β-gallium(III) oxide, substitutional Fe on the Ga site, Ga_oct site, q = +1, 2 unpaired electrons / GGA-PBEsol / distance from Fe to O (the nearest O) 1.85 Å / distance from Fe to O (the 2nd to 3rd nearest O) 1.87 Å / distance from Fe to O (the 4th nearest O) 1.90 Å / distance from Fe to O (the 5th to 6th nearest O) 1.98 Å